DFT results

crystal	symmetry	case	functional	remark	result	experiment
Mg3La3Pt2Ni	P-62m	-	r²SCAN	-	mass density 7.484 g/cm3; mean nearest-neighbour distance 2.905 Å; a-axis length 7.641 Å; cell parameter along the c axis 4.118 Å; mean bond length between the Ni site and its 6 nearest neighbours 2.713 Å	-
Sc-Mn-Cu-Pb compound Sc2MnCuPb4	Amm2	-	GGA-PBEsol	-	mass density 9.912 g/cm3; mean nearest-neighbour distance 2.827 Å; a-axis length 8.488 Å; cell length b 3.384 Å; cell parameter along the c axis 12.10 Å; mean bond length between the Pb site and its 12 nearest neighbours 3.195 Å	-
TaNb2SiC4	P3m1	P3m1 order with 30% unlike pairs	r²SCAN	-	mass density 6.957 g/cm3; mean nearest-neighbour distance 2.011 Å; a-axis length 3.298 Å; cell parameter along the c axis 22.45 Å	-
LaPbBi2	P4/mmm	-	r²SCAN	-	mass density 10.16 g/cm3; mean nearest-neighbour distance 3.487 Å; a-axis length 5.157 Å; cell parameter along the c axis 4.694 Å; mean bond length between the Pb site and its 12 nearest neighbours 3.540 Å	-
Sn2SBr2	R-3m	-	r2SCAN+rVV10	-	mass density 4.806 g/cm3; mean nearest-neighbour distance 2.947 Å; a-axis length 4.186 Å; cell parameter along the c axis 29.32 Å; mean bond length between the Sn site and its 6 nearest neighbours 2.952 Å	Sn2SBr2 (hexagonal): density = 4.88 g/cm³
fcc Ar	Fm-3m	-	HSE06+D3	-	mass density 1.503 g/cm3; mean nearest-neighbour distance 3.966 Å; a-axis length 5.609 Å; mean bond length between the Ar site and its 12 nearest neighbours 3.966 Å	density = 1.78 g/cm³ (fcc), a = 5.31 Å (fcc, lower-temperature entry of two)
Cr-Al compound Cr8Al	I4/mmm	-	GGA-PBEsol	-	mass density 7.139 g/cm3; mean nearest-neighbour distance 2.404 Å; a-axis length 8.544 Å; cell parameter along the c axis 2.823 Å; Cr-site bond distance averaged over the first neighbor shell 2.563 Å	-
Ge3Se4	Pbam	-	GGA-PBEsol	-	mass density 5.716 g/cm3; mean nearest-neighbour distance 2.638 Å; a-axis length 7.754 Å; cell length b 10.70 Å; cell parameter along the c axis 3.737 Å; Ge-site bond distance averaged over the first neighbor shell 2.785 Å	-
lutetium tantalum sulfide LuTaS4	P2/m	-	r2SCAN+D3(BJ)	-	mass density 6.048 g/cm3; mean nearest-neighbour distance 2.476 Å; a-axis length 5.779 Å; cell length b 3.604 Å; cell parameter along the c axis 6.384 Å; β (conventional cell) 90.46 degrees	-
Ta-Mo-Pt compound TaMoPt4	Pmmm	-	r²SCAN	-	mass density 18.89 g/cm3; mean nearest-neighbour distance 2.764 Å; a-axis length 2.792 Å; cell length b 3.954 Å; cell parameter along the c axis 8.419 Å; mean bond length between the Ta site and its 12 nearest neighbours 2.803 Å	-
Ba3Bi2Sb4	C2/c	-	GGA-PBEsol	-	mass density 6.526 g/cm3; mean nearest-neighbour distance 3.128 Å; a-axis length 15.41 Å; cell length b 12.88 Å; cell parameter along the c axis 6.789 Å; β (conventional cell) 95.84 degrees	-
Lu-Mg-La compound LuMg2La	Fm-3m	-	GGA-PBEsol	-	mass density 5.508 g/cm3; mean nearest-neighbour distance 3.286 Å; a-axis length 7.589 Å; mean bond length between the Lu site and its 8 nearest neighbours 3.286 Å	-
tantalum niobium platinum sulfide TaNbPtS6	Cm	-	r2SCAN+D3(BJ)	-	mass density 6.059 g/cm3; mean nearest-neighbour distance 2.413 Å; a-axis length 11.93 Å; cell length b 3.438 Å; cell parameter along the c axis 9.836 Å; β (conventional cell) 116.1 degrees	-
β-O	R-3m	-	HSE06+D3	-	mass density 1.394 g/cm3	density = 1.495 g/cm³ (β, crystallographic)
Fe-Al-Pb compound FeAlPb	I4mm	-	r²SCAN	-	mass density 8.433 g/cm3; mean nearest-neighbour distance 2.675 Å	-
Ca-Pd-Ga-Sn compound Ca2Pd2GaSn3	Cm	-	r²SCAN	-	mass density 6.748 g/cm3; mean nearest-neighbour distance 2.800 Å; a-axis length 10.92 Å; cell length b 4.479 Å; cell parameter along the c axis 7.233 Å; β (conventional cell) 90.21 degrees	-
Mg-Fe-In compound Mg2Fe3In	R-3m	-	GGA-PBEsol	-	mass density 5.892 g/cm3; mean nearest-neighbour distance 2.642 Å; a-axis length 4.955 Å; cell parameter along the c axis 13.16 Å; mean bond length between the In site and its 6 nearest neighbours 2.619 Å	-
hafnium tin platinum sulfide HfSnPt2S8	C2/m	-	r²SCAN	-	mass density 6.010 g/cm3; mean nearest-neighbour distance 2.431 Å; a-axis length 12.09 Å; cell length b 7.171 Å; cell parameter along the c axis 7.324 Å; β (conventional cell) 124.8 degrees	-
La5Sb4As	Immm	-	r²SCAN	-	mass density 6.108 g/cm3; mean nearest-neighbour distance 3.214 Å; a-axis length 4.576 Å; cell length b 6.499 Å; cell parameter along the c axis 22.97 Å; mean bond length between the Sb site and its 6 nearest neighbours 3.263 Å	-
PuFe2Si2	I4/mmm	-	GGA-PBEsol	not the ground state	mass density 9.507 g/cm3; mean nearest-neighbour distance 2.403 Å; a-axis length 3.902 Å; cell parameter along the c axis 9.452 Å; mean bond length between the Fe site and its 4 nearest neighbours 2.247 Å	-
ZnAg2SiSeTe3	Cm	-	GGA-PBEsol	-	mass density 5.793 g/cm3; mean nearest-neighbour distance 2.500 Å; a-axis length 8.339 Å; cell length b 8.468 Å; cell parameter along the c axis 7.493 Å; β (conventional cell) 123.4 degrees	-
magnesium nickel arsenide MgNi6As4	P-6m2	-	GGA-PBEsol	-	mass density 7.753 g/cm3; mean nearest-neighbour distance 2.380 Å; a-axis length 6.851 Å; cell parameter along the c axis 3.563 Å; Ni-site bond distance averaged over the first neighbor shell 2.528 Å	-
Ba2KO6Br	R-3	-	HSE	-	mass density 5.383 g/cm3; mean nearest-neighbour distance 2.053 Å; a-axis length 6.017 Å; mean bond length between the Br site and its 6 nearest neighbours 1.776 Å	-
palladium indium telluride Pd2InTe	P-6m2	-	r²SCAN	-	mass density 9.135 g/cm3; mean nearest-neighbour distance 2.759 Å; a-axis length 4.092 Å; cell parameter along the c axis 5.706 Å; mean bond length between the In site and its 6 nearest neighbours 2.761 Å	-